Calculated properties

## BRbSe$_3$ in P2$_1$/c, V$_{\mathrm{B}}$
r2SCAN+rVV10 with HSE06 band edges results
remark: further charges may be stable
unpaired electrons (charge +1): 0.00
unpaired electrons (charge 0): 1
unpaired electrons (charge -1): 0.00
unpaired electrons (charge -2): 1
unpaired electrons (charge -3): 0.00

## cubic Dy$_2$O$_3$, Y$_{\mathrm{Dy}}$, Wyckoff 8a (0, 0, 0), at the chemical potential limit that most favors the defect
r2SCAN with HSE06 band edges results
formation energy with Fermi level at valence band top (charge 0): -0.06 eV
formation energy with Fermi level at valence band top (charge -2): 11.19 eV

## YMnRuGe2 in I-4m2, (001) surface, ending in half a plane of Y over Ge
r²SCAN results
outer atoms move out from slab middle (Y): -0.50 Å

## wurtzite ZnO in P63mc, interstitial H
HSE06 results
transition level below conduction band (+1/0): 0.03 eV
expt.: ZnO (P63mc): defect level below the conduction band 53 meV (for H, donor, bond-centred interstitial)

## TlMgPO$_4$·6H$_2$O in Pmn2$_1$
r2SCAN+rVV10 results
exfoliation energy without relaxing the layer: 216.0 meV/Å²
layer spacing in the crystal: 6.09 Å
shortest contact between layers: 1.59 Å

## Mg$_2$Pt in I4/mcm, (110) slab, top layer a half-occupied layer of Mg, then Mg
r²SCAN results
surface energy: 1.13 J/m2

## trirutile NiO$_6$Ta$_2$, (110) slab, top layer 2 O, then O
r2SCAN+U results
filled surface states above valence top: 0.67 eV
empty surface states below conduction bottom: 0.30 eV
tensile surface stress averaged over directions: 0.6 N/m

## W$_x$Te$_{1-x}$S$_2$ (x = 0.872) in R3m, chemically disordered alloy
r2SCAN+rVV10 results
remark: The semilocal gap was 0.10 eV narrower at other k-points than at the end members' valleys, so the gap is too wide by about that
mixing energy: 79.6 meV/atom
interaction parameter: 2.136 eV per shared site
density: 7.02 g/cm³
volume above Vegard's law: 0.8 %

## N$_6$Sr$_5$Ti$_2$ in C2/c, Ti$_{\mathrm{Sr}}$, Wyckoff site 8f, x = 0.16, y = 0.38, z = 0.72
r2SCAN with HSE06 band edges results
unpaired electrons (charge +2): 0.00
unpaired electrons (charge +1): 1
unpaired electrons (charge 0): 2

## Y3BiO7 in P-1, (010) surface, ending in O over O and 2 O, from the bulk band edges
r²SCAN results
electron affinity: 4.21 eV

## wurtzite CdSe in P6$_3$mc, Ta$_{\mathrm{Cd}}$
r2SCAN+rVV10 with HSE06 band edges results
remark: further charges may be stable
unpaired electrons (charge +3): 0.00
unpaired electrons (charge +2): 1
unpaired electrons (charge +1): 2

## Pa$_3$Rh$_3$Sb$_4$ in I$\bar{4}$3d, V$_{\mathrm{Rh}}$
r2SCAN with HSE06 band edges results
remark: further charges may be stable
zero phonon line (hole capture at charge 0): 0.56 eV
relaxation energy (hole capture at charge 0): 0.05 eV
emission peak if radiative (hole capture at charge 0): 0.50 eV
emission width at 300 K (hole capture at charge 0): 0.12 eV

## hexagonal diamond Si in P63/mmc, Sb on Si's site, in the growth that favours it most
r2SCAN with HSE06 band edges results
formation energy with Fermi level at valence band top (charge +1): 0.41 eV
formation energy with Fermi level at valence band top (charge 0): 1.36 eV

## I$_2$O$_6$Pd in Pbca, Li$_{\mathrm{i}}$
r2SCAN+rVV10 with HSE06 band edges results
remark: further charges may be stable
unpaired electrons (charge +1): 0.00
unpaired electrons (charge 0): 1

## Au$_2$PtSc$_8$ in C2/m, neutral V$_{\mathrm{Au}}$, Au-rich growth conditions
r²SCAN results
formation energy: 3.09 eV

## Ca$_3$N$_3$V in Cmcm, Va$_{\mathrm{N}}$, 8g site at (0.19, 0.62, 0.25)
r2SCAN with HSE06 band edges results
unpaired electrons (charge +2): 1
unpaired electrons (charge +1): 2
unpaired electrons (charge 0): 1

## CaRu2GeP in I4mm, (103) surface, ending in Ru over Ge
r²SCAN results
work function: 4.05 eV

## GaO in P41212, Cl on O's site
r2SCAN with HSE06 band edges results
transition level above valence band (+1/-1): 3.08 eV
transition level below conduction band (+1/-1): 1.79 eV

## O$_4$RuSr in I4$_1$/a, (112) slab, top layer O, then O
r²SCAN results
surface energy: 0.55 J/m2

## HfCu2P2 in P-3m1, (0001) surface, ending in Cu over P
r²SCAN results
outer atoms move out from slab middle (Cu): -0.39 Å

## FeSnZr in I4/mcm, chemically disordered alloy
r²SCAN results
remark: The cell didn't keep the structure that is given, since it was strained by 4%, so its values are those of a distorted form
formation energy: -0.13 eV/atom

## ordered Hf$_{0.5}$Zr$_{0.5}$O$_2$ in Pc, La$_{\mathrm{Zr}}$–Ta$_{\mathrm{Hf}}$ center, ordered alloy
HSE06 results
net spin moment (charge +1): 1 μB
net spin moment (charge 0): 0 μB
net spin moment (charge -1): 1 μB

## GePtSe in Pca2$_1$, I$_{\mathrm{Se}}$
HSE06 results
remark: further charges may be stable
transition level above valence band (+1/0): 0.85 eV
transition level below conduction band (+1/0): 0.00 eV

## Zn4V2O9 in P21, F on O's site, site 2a at 0.01 0.18 0.08, in the growth that favours it most
r2SCAN with HSE06 band edges results
formation energy with Fermi level in mid gap: -0.13 eV

## AgCr$_2$S$_4$ in Fd$\bar{3}$m, neutral V$_{\mathrm{Cr}}$, Cr-rich growth conditions
r²SCAN results
unrelaxed formation energy: 5.40 eV
change of net moment: -5.8 μB

## AgCu$_2$S$_4$Sb in I$\bar{4}$2m, S$_{\mathrm{i}}$, in the growth limit that most favours this defect
r2SCAN with HSE06 band edges results
remark: further charges may be stable
formation energy with Fermi level at valence band top (charge 0): 1.57 eV
formation energy with Fermi level at valence band top (charge -2): 3.60 eV

## tetragonal O$_2$Zr, Pd$_{\mathrm{Zr}}$
r2SCAN with HSE06 band edges results
transition level above valence band (0/-2): 2.76 eV
transition level below conduction band (0/-2): 2.95 eV
transition level above valence band (-2/-3): 3.90 eV
transition level below conduction band (-2/-3): 1.80 eV
transition level above valence band (-3/-4): 4.26 eV
transition level below conduction band (-3/-4): 1.45 eV

## half-Heusler NbRuSb in F-43m, Ge on Sb's site
r2SCAN with HSE06 band edges results
transition level above valence band (0/-1): 0.01 eV
transition level below conduction band (0/-1): 1.01 eV

## MoPt2-type Ni$_2$V, (011) slab, top layer Ni, then V
r²SCAN results
surface energy: 3.11 J/m2

## AlO$_6$TeY in P$\bar{3}$1c, Al$_{\mathrm{Y}}$
HSE06 results
transition level above valence band (+2/+1): 0.20 eV
transition level below conduction band (+2/+1): 5.44 eV
transition level above valence band (+1/0): 0.75 eV
transition level below conduction band (+1/0): 4.89 eV

## MgZnTe2 in I-42d, (102) surface, ending in Te over Mg2Zn2Te2, from the bulk band edges
HSE06 results
electron affinity: 3.20 eV

## defect chalcopyrite CoGa$_2$S$_4$, (001) slab, top layer a half-occupied layer of Ga, then 2 S, from the bulk band edges
r²SCAN results
ionization potential: 6.23 eV